[r2SCAN] CoSi2 (Fm-3m), added Ar atom, having taken the site of one Co, which it pushed off (remark: not checked against measurements; may not be converged with the cell's size; probably only metastable against splitting into two defects): relative formation energy of Ar (most stable site = 0) under extreme Co-rich conditions, at which a native defect forms at no energy cost = 0.24 eV, relative formation energy of Ar (most stable site = 0) under extreme Si-rich conditions, at which a native defect forms at no energy cost = 1.18 eV, relative formation energy of Ar (most stable site = 0) at chemical potentials midway between the two limits = 0.71 eV